At the HSE06 ΔSCF on r2SCAN geometries level, a Zn atom (with a share of the trapped electrons; neighbours O at 2.00, 2.01, 2.14 and 2.15 Å; nearest metal In at 2.72 Å; 5.16 Å from the defect) at an O vacancy holding one H (charge -1; as H on metal; the missing O was bonded to 2 In and 2 Ga; nearest metals Ga at 2.1 Å, In at 2.4 Å, Ga at 2.4 Å, In at 2.8 Å and In at 3.2 Å) in amorphous InGaZnO4 (cooled at 270 K/ps) (remark: not checked against measurements; a learned potential made the glass; it may ionize in a larger cell; metals trap two of the electrons, and in HSE06 such forms are almost never as stable as charge +1; includes a lasting rearrangement of the glass; without the cell's charged background, about 0.2 eV higher per unit of positive charge) shows a Zn 2p binding energy relative to the average for zinc in the defect-free film of -0.41 eV.